First-principles data

At the r2SCAN+rVV10 level, a (001)-oriented surface of tetragonal Mo₂MgS₇ (space group P4̄2₁m, tetragonal) shows a surface energy σ of 0.10 J m⁻².